Calculated properties

Crystal, Symmetry, System, Method, Remark, Result
OsMnVTa, "I4/mmm, tetragonal", -, WC, -, density of electronic states g(E) within roughly 0.4 eV on either side of the Fermi level 1.089 states/eV per atom
Sn3GaPt12, "P4/mmm, tetragonal", "Pt-site Au (Au_{Pt}) (site 2 of 5), 1 in 24", rev-vdW-DF2, -, density of electronic states g(E) within roughly 0.4 eV on either side of the Fermi level 0.351 states/eV per atom
GaV4SiN2, "P-6m2, hexagonal", -, r²SCAN-L, -, density of electronic states g(E) within roughly 0.4 eV on either side of the Fermi level 0.777 states/eV per atom
VZn2O4, "Imma, orthorhombic", -, PBEsol, -, density of electronic states g(E) within roughly 0.4 eV on either side of the Fermi level 0.402 states/eV per atom; DOS spin polarization near E_F 84.11 %; maximum local spin moment 0.811 μB
CuRh4Sc3, "R-3m, rhombohedral", "neutral Rh-on-Sc antisite defect (Rh_{Sc}) (8-fold site), 32-atom cell", r2SCAN, -, density of electronic states g(E) within roughly 0.4 eV on either side of the Fermi level 0.618 states/eV per atom
WTaZrHfSi2, "Pmn2_1, orthorhombic", -, BLYP, -, density of electronic states g(E) within roughly 0.4 eV on either side of the Fermi level 0.304 states/eV per atom
AgNi3La2Si4, "P-4m2, tetragonal", "neutral Ag self-interstitial (Ag_{i}), 30-atom cell", HSE06, -, density of electronic states g(E) within roughly 0.4 eV on either side of the Fermi level 0.314 states/eV per atom
SnGe11, "P1, triclinic", -, optB86b-vdW, -, density of electronic states g(E) within roughly 0.4 eV on either side of the Fermi level 0.051 states/eV per atom
NiPdGe, "P4/nmm, tetragonal", "Ni-site Mn (Mn_{Ni}), 1 in 8", rev-vdW-DF2, -, density of electronic states g(E) within roughly 0.4 eV on either side of the Fermi level 0.339 states/eV per atom; DOS spin polarization near E_F -38.19 %; total spin magnetic moment of the cell 2.524 μB; maximum local spin moment 2.503 μB
Cu6Ni3CoPt2, "Cm, monoclinic", -, PBEsol, -, density of electronic states g(E) within roughly 0.4 eV on either side of the Fermi level 0.942 states/eV per atom; DOS spin polarization near E_F -36.82 %; maximum local spin moment 1.591 μB; mixing energy relative to PtNi2Cu3 and PtCo2Cu3 in the Amm2 structure 8.233 meV atom⁻¹
MoWTaP3, "R3, rhombohedral", "Ta-site vanadium, 1 in 4", LDA, -, density of electronic states g(E) within roughly 0.4 eV on either side of the Fermi level 0.462 states/eV per atom
AlNb2C MAX phase, "P6_3/mmc, hexagonal", "Al-site Li (Li_{Al}), 1 in 8", PBEsol, -, density of electronic states g(E) within roughly 0.4 eV on either side of the Fermi level 0.414 states/eV per atom
V5Se4, "I4/m, tetragonal", "vanadium-site Y (Y_{V}) (12-fold site), 1 in 15", r²SCAN-L, -, density of electronic states g(E) within roughly 0.4 eV on either side of the Fermi level 0.797 states/eV per atom
AlCo3WTi2Ge2, "Pm, monoclinic", -, PBEsol, -, density of electronic states g(E) within roughly 0.4 eV on either side of the Fermi level 0.831 states/eV per atom; DOS spin polarization near E_F -0.19 %; maximum local spin moment 0.267 μB
L12 Ni3Cr, "Pm-3m, cubic", "neutral Cr-on-Ni antisite defect (Cr_{Ni}), 32-atom cell", PBEsol, doubtful, density of electronic states g(E) within roughly 0.4 eV on either side of the Fermi level 1.233 states/eV per atom; DOS spin polarization near E_F 56.63 %; total spin magnetic moment of the cell 13.71 μB; maximum local spin moment 1.887 μB
BiAuCa, "Cmc2_1, orthorhombic", "Au-site Mg (Mg_{Au}), 1 in 8", r2SCAN, -, density of electronic states g(E) within roughly 0.4 eV on either side of the Fermi level 0.267 states/eV per atom
Al5Rh6Ti, "Cmmm, orthorhombic", "neutral vacancy on the Rh sublattice (V_{Rh}) (next to 7 Al and 1 Ti), 36-atom cell", r2SCAN, -, density of electronic states g(E) within roughly 0.4 eV on either side of the Fermi level 0.344 states/eV per atom
CuIr3La2P4, "C222, orthorhombic", "Ir-site Ag (Ag_{Ir}) (4-fold site), 1 in 9", r2SCAN, -, density of electronic states g(E) within roughly 0.4 eV on either side of the Fermi level 0.334 states/eV per atom
YB2C, "Pbam, orthorhombic", -, LDA, -, density of electronic states g(E) within roughly 0.4 eV on either side of the Fermi level 0.210 states/eV per atom
Pd14InSb, P4/mmm, "neutral Pd vacancy (site 4 of 5), 32-atom cell", r²SCAN+rVV10, -, density of electronic states g(E) within roughly 0.4 eV on either side of the Fermi level 1.075 states/eV per atom
Cr3Si (trichromium silicide), "Pm-3n, cubic", "Si-site Sb (Sb_{Si}), 1 in 8", PBEsol, -, density of electronic states g(E) within roughly 0.4 eV on either side of the Fermi level 0.722 states/eV per atom
TiAuIn2, P4/mmm, "neutral Au vacancy, 32-atom cell", r2SCAN, -, density of electronic states g(E) within roughly 0.4 eV on either side of the Fermi level 0.575 states/eV per atom
MoNb4HfN6, "R3, rhombohedral", "Hf-site Bi (Bi_{Hf}), 1 in 4", r²SCAN+SOC, -, density of electronic states g(E) within roughly 0.4 eV on either side of the Fermi level 0.203 states/eV per atom
NiMoNb2, "P4/mmm, tetragonal", "Nb-site Ti (Ti_{Nb}), 1 in 16", PBEsol, -, density of electronic states g(E) within roughly 0.4 eV on either side of the Fermi level 0.884 states/eV per atom
Bi5HfLa3, "P6_3/mcm, hexagonal", "Hf-site Ta (Ta_{Hf}), 1 in 4", OFR2, -, density of electronic states g(E) within roughly 0.4 eV on either side of the Fermi level 0.322 states/eV per atom
NiPdZr2Ge4, "Pm, monoclinic", "Ge-site Sb (Sb_{Ge}) (next to 3 Ge, 2 Ni, 2 Pd and 2 Zr), 1 in 16", HSEsol, -, density of electronic states g(E) within roughly 0.4 eV on either side of the Fermi level 0.300 states/eV per atom
Ti7TaSi7Ge, "Pm, monoclinic", "neutral vacancy on the Si sublattice (V_{Si}) (site 3 of 7), 32-atom cell", HSE06, -, density of electronic states g(E) within roughly 0.4 eV on either side of the Fermi level 0.456 states/eV per atom
TiNbCo6, Fm-3m, -, r²SCAN+SOC, -, density of electronic states g(E) within roughly 0.4 eV on either side of the Fermi level 0.969 states/eV per atom
Zn2CaSrSi2, "P-3m1, trigonal", "neutral Si self-interstitial (Si_{i}), 24-atom cell", HSE12s, -, density of electronic states g(E) within roughly 0.4 eV on either side of the Fermi level 0.279 states/eV per atom
Al4Au3La2Ge, "P-4m2, tetragonal", -, PBEsol, -, density of electronic states g(E) within roughly 0.4 eV on either side of the Fermi level 0.407 states/eV per atom
TaCo3, I4/mmm, -, r2SCAN, -, density of electronic states g(E) within roughly 0.4 eV on either side of the Fermi level 0.870 states/eV per atom; DOS spin polarization near E_F -64.92 %; maximum local spin moment 1.254 μB
NbO, Pm-3m, "Li substituting for Nb, 16.7% Li", sX-LDA, -, density of electronic states g(E) within roughly 0.4 eV on either side of the Fermi level 0.320 states/eV per atom